First-principles data

Formula & Case & Functional & Remark & Increase in resistance-area product over the clean boundary [fΩ m²] & Resistance-area product [fΩ m²] & Mean reflection coefficient for electrons [%] & Landauer conductance per unit area [×10¹⁵ S/m²] \\
\hline
Ag solute at the Σ9 (114)[1-10] STGB in fcc Cu & dopant on Cu site, 3.69 dopant atoms/nm² & LAK + Landauer transport & the same calculation in r2SCAN missed its lab check on pure metals' clean boundaries; a lower structure may exist; may not be converged & 0.017 & 0.139 & 13.6 & 0.9764 \\
silicon-containing Σ = 13 (510)[001] symmetrical tilt boundary in body-centred cubic W & interstitial site, solute coverage 3.91 atoms/nm² & r²SCAN + Landauer transport & this method missed its lab check on pure metals' clean boundaries; may not be converged & 0.544 & 1.33 & 53.9 & 0.4048 \\
Cu at the Σ3 (112)[1-10] symmetric tilt grain boundary in fcc Rh & substituting for Rh, 5.65 solute atoms per nm² & LAK + Landauer transport & the same calculation in r2SCAN missed its lab check on pure metals' clean boundaries; may not be converged & 0.093 & 0.440 & 50.7 & 1.151 \\